Simulation summary

crystal & space group & system & theory & remark & result \\
\hline
GeSe$_{2}$ glass & - & one Xe atom, bottleneck of one cell, d(center–nearest atom) = 2.5 Å in the unperturbed host, guest–host d$_{min}$ = 3.16 Å for Xe···Se & rev-vdW-DF2 on r²SCAN+rVV10 geometries & not checked against measurements; a learned potential made the glass; the top is approximate, as no saddle converged & percolation barrier for permeation through the glass, measured from the free gas 1.27 eV; energy barrier for diffusion along the easiest path through the glass (highest point minus lowest-energy site) 1.53 eV \\
clean (1-102) facet of α-phase Al$_{2}$O$_{3}$ & - & ordered monolayer of the amine C4H11N (R-NH2 → RNH2*, R = butyl), areal density 2.74 nm⁻², 2-molecule supercell & optB88-vdW on rev-vdW-DF2 geometries & this kind of calculation missed its lab check; such changes were mostly too negative & work function change upon coating (vacuum level shift, no band bending) -1.88 eV \\
wurtzite ZnO & P63mc & N on O's site next to interstitial H, net spin 1 μB at charge +1 and 0 μB at charge 0, in a metastable form at charge 0 & DD-r²SCAN & such values missed their lab check & vertical photoluminescence energy for electron capture at charge +1 1.16 eV; vertical optical transition energy for electron ionization at q = 0 3.14 eV; vertical photoluminescence energy for hole capture at charge 0 0.21 eV; vertical photoionization energy for hole emission from charge state +1 2.19 eV \\
Ti substituting for Ni at the Σ5 (310)[001] symmetric tilt grain boundary in fluorite NiSi$_{2}$ & - & one solute per 0.92 nm² of boundary area & DFT (PBEsol) & not checked against measurements; the solute relaxes over 1 Å off that site & segregation energy from its most stable form, off the lattice sites beside an empty Ni site, in bulk NiSi2 (negative if bound) (most stable site) -1.82 eV \\
amorphous Ga-Zn oxide (Ga:Zn = 1:5) & - & H atom (neighbours Zn at 1.63 Å (which has 3 O), Zn at 1.68 Å (3 O); nearest O at 2.56 and 2.61 Å) at an O vacancy holding two H (charge 0; as two H on metals; the missing O was bonded to 1 Ga and 3 Zn; nearest metals Ga at 1.6 Å, Zn at 2.1 Å, Zn at 2.2 Å, Zn at 3.0 Å and Zn at 3.5 Å) & r2SCAN meta-GGA & such values missed their lab check, which had only other elements; a learned potential made the glass; includes a lasting rearrangement of the glass & electric quadrupole coupling constant C_Q of the ²H nucleus 0.052 MHz; quadrupolar asymmetry parameter η$_{Q}$ 0.73 \\
amorphous Ga-Zn oxide (Ga:Zn = 1:1) & - & O atom (bonded to 2 Ga and 1 Zn; 2.72 Å from the defect) at an O vacancy holding one H (charge -1; as H on metal; the missing O was bonded to 2 Ga and 2 Zn; nearest metals Ga at 1.1 Å, Ga at 1.7 Å, Zn at 2.3 Å, Zn at 2.4 Å and Zn at 3.5 Å) & LAK on r²SCAN geometries & such values missed their lab check; a learned potential made the glass; metals trap two of the electrons & nuclear quadrupole coupling constant C_Q of ¹⁷O 5.41 MHz \\
shorted Hf$_{0.5}$Zr$_{0.5}$O$_{2}$ FeCAP (Pca21 phase, (001) orientation) with RuAl(110) on both sides & - & 8 cation planes thick, ordered alloy, CsCl-type RuAl strained to fit the film, abrupt single-domain model, polarization counted from cubic fluorite, with 1 O removed for each outermost cation at its top interface, polarized toward the top interface & TASK on r²SCAN+rVV10 geometries & not checked against measurements & n-type Schottky barrier shift at the top interface with respect to the stoichiometric case -1.56 eV \\
H:Si(001)-2×1 & - & band of the bend of SiH bonded to three Si (2 modes per cell) at the reacting site before the step BH3(g) + H* → BH2* + H2(g) (at a surface Ge atom next to Si), 2.4 nm² surface cell & DFT (PBEsol) & not checked against measurements & infrared intensity per cell for polarization perpendicular to the surface 0.1 km/mol \\
rutile SnO2 & P42/mnm & Co on Sn's site, in its lowest form at each charge & DD-r²SCAN & the supercell may bias an open shell's anisotropy; not checked against measurements & rate of change of formation energy with (001) in-plane biaxial tensile strain at charge 0 158 meV/%; strain derivative of the defect formation energy under uniaxial tension along [100], charge state 0 32 meV/% \\
zinc-blende GaP & F-43m & S on P's site next to interstitial H, in its lowest form at each charge & r2SCAN meta-GGA & the pair may not be bound; not checked against measurements & relaxation volume at charge +2, Fermi level at the top of the valence band 15.1 Å³; trace of the relaxation volume tensor for q = +2, E$_{F}$ at the CBM 8.9 Å³; minimum dE_f/dε over defect orientations for biaxial tensile strain in the (001) plane, q = +2, E$_{F}$ at the VBM -95 meV/%; maximum dE_f/dε over defect orientations for biaxial tensile strain in the (001) plane, q = +2, E$_{F}$ at the VBM -95 meV/%; lowest slope of formation energy vs. tensile strain among defect orientations, uniaxial stress along [110], charge +2, Fermi level at the valence band maximum -64 meV/%; formation energy change per unit tensile strain under [110] uniaxial stress, highest value over orientations, q = +2, E$_{F}$ at the valence band maximum -29 meV/% \\
reaction Co(iPr-dad)2* → Co(CH3CH(CH3)NCHCNCH(CH3)CH3)(iPr-dad)* + H* on Co/Si-terminated CoSi2(110) & - & iPr-dad: 1,4-diisopropyl-1,4-diazabutadiene & rev-vdW-DF2 & - & d$_{TS}$(C-H), breaking bond 1.54 Å; absolute value of the transition-state imaginary frequency, frozen slab 1021 cm⁻¹; net charge on the adsorbate at the saddle point (Bader partitioning) -0.72 e; ZPE correction to the forward barrier -0.19 eV \\
freestanding (100)-oriented nonpolar Pbcn ZrO$_{2}$ thin film with a thickness of 6 cation layers & - & orientation given in the axes of a 5.0 × 5.6 × 5.2 Å cell, both faces clean & HSE06 on r²SCAN+rVV10 geometries & not checked against measurements; the Pbcn crystal isn't quite a minimum; it may have no barrier to the lower form; only metastable; the k-mesh can miss a band edge & depth of the bulk conduction band minimum below the mean vacuum level of the two faces 2.41 eV \\
amorphous In-Ga-O with In:Ga = 2:1 & - & O atom (bonded to 3 In and 1 Ga at 1.92 to 2.25 Å), defect-free quenched configuration #7 & HSE06 on r²SCAN geometries & such values missed their lab check; a learned potential made the glass & nuclear quadrupole coupling constant C_Q of ¹⁷O -1.87 MHz \\
O$_{2}$ on Cp-precovered Ir(111) (1.9 Cp/nm²) & - & supercell area of 1.61 nm² & rev-vdW-DF2 & an adsorbed state may be short-lived; the layer has a lower arrangement that the search missed & nearest-neighbour O_ads–Ir_surf distance 1.98 Å; intramolecular O–O bond length of the adsorbed species 1.44 Å \\
w-aluminum nitride & - & Ni-for-Al substitution (Ni$_\text{Al}$), charge +1, spin 1, about C3v symmetry, nucleus: N with 4 Al at 1.88 to 1.90 Å, 4.78 Å from the atom with the most spin, mean of 6 alike & r²SCAN on HSE06 geometries & may be spin-contaminated; in a test radical the isotropic part was over 25% off the all-electron value & isotropic part of the nitrogen-14 hyperfine tensor 0.94 MHz; ¹⁴N dipolar HFCC A$_{dip}$ (A∥ = A$_{iso}$ + 2A_dip) 0.45 MHz \\
H$_{2}$O + SiF$_{2}$(OH)(GeH$_{3}$) → SiF$_{2}$(OH)$_{2}$ + GeH$_{4}$ (in water) & - & 1 M undissociated species in pure water, implicit solvent only & LC-ωPBE-D3(BJ)/SMD//B3LYP-D4 & checked against only a few measurements & ΔG at 25 °C -99.6 kJ/mol \\